DFT results

MoSeTe [P3m1, trigonal] was studied in optB88-vdW, where its V/N equals 23.9 Å³ per atom. TaNbSe5 [Cm, monoclinic] was studied in DFT (PBE), where its V/N equals 31.9 Å³ per atom. GeSc2Se2Te2 [Imm2, orthorhombic] (-3% axial strain in the [001] direction) was studied in CHGNet 0.3.0 (machine-learned potential), where its V/N equals 26.5 Å³ per atom. Within WC, NbP [F-43m, cubic] is found to have a V/N of 21.2 Å³ per atom.